Within RPBE, a single Co adatom on one layer of pseudomorphic Cu on Rh(111) (remark: the same calculation in r2SCAN+rVV10 missed its lab check on metal adatoms; the added element's arrangement is assumed) is found to have an atomic adsorption energy with respect to the isolated atom (negative means binding) of -2.594 eV.

Within RPBE, a single W adatom on Ta(110) with Cr in a quarter of its top layer (remark: the same calculation in r2SCAN+rVV10 missed its lab check on metal adatoms; the added element's arrangement is assumed) is found to have an atomic adsorption energy with respect to the isolated atom (negative means binding) of -6.522 eV.

Si/Pt(111) (single adatom) was studied in DFT-PBEsol (remark: not checked against measurements), where its atomic adsorption energy with respect to the isolated atom (negative means binding) equals -6.542 eV.

Within RPBE, one adsorbed Si atom on the bare (100) surface of TaC (remark: not checked against measurements) is found to have an atomic adsorption energy with respect to the isolated atom (negative means binding) of -4.048 eV.

Au/Ir(111) (single adatom, 3% biaxial compression) was studied in r2SCAN+rVV10 (remark: this method missed its lab check on metal adatoms), where its atomic adsorption energy with respect to the isolated atom (negative means binding) equals -3.307 eV.

Within DFT-PBEsol, a single Ti adatom on Mo(110) under 1.5% of biaxial compression (remark: the same calculation in r2SCAN+rVV10 missed its lab check on metal adatoms) is found to have an atomic adsorption energy with respect to the isolated atom (negative means binding) of -5.627 eV.

a single W adatom on two layers of pseudomorphic Pt on Ru(0001) was studied in RPBE (remark: the same calculation in r2SCAN+rVV10 missed its lab check on metal adatoms; the adatom is metastable, as it's lower once it enters or rearranges the surface; the added element's arrangement is assumed), where its atomic adsorption energy with respect to the isolated atom (negative means binding) equals -5.239 eV.

Within DFT-PBEsol, a single Ru adatom on 1.5% biaxially tensile-strained Au(111) (remark: the same calculation in r2SCAN+rVV10 missed its lab check on metal adatoms) is found to have an atomic adsorption energy with respect to the isolated atom (negative means binding) of -3.829 eV.

a single Ir atom adsorbed on monolayer 1T-HfS2 was studied in DFT-PBEsol (remark: the same calculation in r2SCAN+rVV10 missed its lab check on metal adatoms), where its atomic adsorption energy with respect to the isolated atom (negative means binding) equals -6.152 eV.

Within rev-vdW-DF2, a single Cu atom adsorbed on monolayer 1T-ZrS2 (remark: the same calculation in r2SCAN+rVV10 missed its lab check on metal adatoms) is found to have an atomic adsorption energy with respect to the isolated atom (negative means binding) of -2.920 eV.

Mn/Re(0001) (single adatom) was studied in r2SCAN+rVV10 (remark: this method missed its lab check on metal adatoms), where its atomic adsorption energy with respect to the isolated atom (negative means binding) equals -3.494 eV.

Within r2SCAN+rVV10, a single V adatom on the Cu(111) surface (remark: this method missed its lab check on metal adatoms) is found to have an atomic adsorption energy with respect to the isolated atom (negative means binding) of -2.980 eV.

a single Bi adatom on Si(111), with one F on each top Si atom was studied in HSE06+D3(BJ)//r2SCAN+rVV10 (remark: the same calculation in r2SCAN+rVV10 missed its lab check on metal adatoms; the adatom is metastable, as it's lower once it enters or rearranges the surface; an idealized termination), where its atomic adsorption energy with respect to the isolated atom (negative means binding) equals -0.218 eV.

Within r2SCAN+rVV10, a single Ir adatom on Al(111) under 3% of biaxial compression (remark: this method missed its lab check on metal adatoms) is found to have an atomic adsorption energy with respect to the isolated atom (negative means binding) of -6.547 eV.

Within rev-vdW-DF2, a single V adatom on 4H-SiC(0001) with one H bonded to each top Si atom (remark: the same calculation in r2SCAN+rVV10 missed its lab check on metal adatoms) is found to have an atomic adsorption energy with respect to the isolated atom (negative means binding) of -1.306 eV.

a single Ni atom adsorbed on monolayer 1T-PtS2 was studied in DFT-PBEsol (remark: the same calculation in r2SCAN+rVV10 missed its lab check on metal adatoms), where its atomic adsorption energy with respect to the isolated atom (negative means binding) equals -3.720 eV.